{"formula": "lone lead atom on a free-standing one-layer 1H-MoS2 membrane with one vacant S column (two S atoms missing)", "case": "as adsorbed, periodic sheet model with 79 atoms", "xc": "r2SCAN+rVV10", "top filled electronic level, measured from the vacuum level on the side where the atom sits [eV]": -5.25, "LUMO energy relative to the vacuum level on the atom's side [eV]": -4.66}
{"formula": "single Sb atom on free-standing monolayer 1H-MoS2 doped with O at both S sites of one column", "case": "as adsorbed, periodic sheet model with 81 atoms", "xc": "r2SCAN+rVV10", "top filled electronic level, measured from the vacuum level on the side where the atom sits [eV]": -5.41, "LUMO energy relative to the vacuum level on the atom's side [eV]": -4.46}
{"formula": "one Zr atom on suspended single-layer 1H-MoS2 with a pair of neighbouring V_S in the upper face", "case": "as adsorbed, incident from above, supercell with 79 atoms in the sheet", "xc": "HSE06+rVV10 on r2SCAN+rVV10 geometries", "top filled electronic level, measured from the vacuum level on the side where the atom sits [eV]": -5.85, "LUMO energy relative to the vacuum level on the atom's side [eV]": -4.39}
{"formula": "one magnesium atom on an unsupported 1H-MoSe2 monolayer with two neighbouring columns of selenium removed", "case": "as adsorbed, periodic sheet model with 77 atoms", "xc": "HSE06+rVV10 on r2SCAN+rVV10 geometries", "top filled electronic level, measured from the vacuum level on the side where the atom sits [eV]": -5.37, "LUMO energy relative to the vacuum level on the atom's side [eV]": -4.41}
{"formula": "one Ru atom on defect-free freestanding single-layer 1T-HfSe2", "case": "as adsorbed, periodic sheet model with 48 atoms", "xc": "r2SCAN+rVV10", "top filled electronic level, measured from the vacuum level on the side where the atom sits [eV]": -5.52, "LUMO energy relative to the vacuum level on the atom's side [eV]": -4.72}
{"formula": "one Ag atom on free-standing monolayer h-BN with a single B vacancy whose 3 rim atoms are replaced by O", "case": "where it lands, in a periodic sheet of 71 atoms", "xc": "r2SCAN+rVV10", "top filled electronic level, measured from the vacuum level on the side where the atom sits [eV]": -4.08, "LUMO energy relative to the vacuum level on the atom's side [eV]": -2.75}
{"formula": "free-standing monolayer 1H-MoSe2 with a vacancy of one Mo and all its six Se neighbours", "case": "in a periodic sheet of 74 atoms", "xc": "r2SCAN+rVV10", "HOMO level (vacuum level = 0) [eV]": -5.34, "bottom empty electronic level, measured from the vacuum level [eV]": -5.01}
{"formula": "single Al atom on freestanding 1T-SnS2 monolayer with two S vacancies at nearest sites on opposite faces", "case": "as adsorbed, periodic sheet model with 46 atoms", "xc": "r2SCAN+rVV10", "remark": "the spin state depends on the k-mesh", "top filled electronic level, measured from the vacuum level on the side where the atom sits [eV]": -5.32, "LUMO energy relative to the vacuum level on the atom's side [eV]": -5.19}